GeSi5N8 (Pm), +0.75% biaxial strain in the (001) plane; PBE; me*: 0.46 m₀
rhombohedral Co3MoGeSi3 (R3, rhombohedral), under 4 GPa; PBEsol; a-axis lattice constant: 6.353 Å; c: 8.091 Å; volumetric mass density: 7.568 g/cm³; average distance from each atom to its closest neighbor: 2.314 Å; shortest Mo–X distance (X in the first shell): 2.418 Å; distance from Mo to its farthest first-shell neighbor: 2.825 Å
WSe2, isolated sheet, lattice parameters set to WS2 values; PBEsol; E_vac − E_CBM: 3.57 eV
rhombohedral Al2YLuO6 (R32, rhombohedral), +2% isotropic strain within the (0001) plane; PBE; lattice strain Δd/d0 of the (0001) planes: -0.925 %
orthorhombic MoW2N3 (Amm2, orthorhombic); PBE; distance from N to its farthest first-shell neighbor: 2.235 Å
GeSi14C (P3m1), +1.6% uniaxial strain along [11-20]; PET-OMat-S (machine-learned potential); volume per atom: 19.5 Å3/atom
monoclinic GeSiO4 (C2, monoclinic), under 6 GPa; PBE0@PBE; calculated smallest valence-to-conduction band gap at the same k-point: 7.134 eV
hexagonal Ta5HfN6 (P-6m2, hexagonal); AM05 (remark: doubtful: it includes the strain energy of another functional's geometry); E_form: -1.50 eV atom⁻¹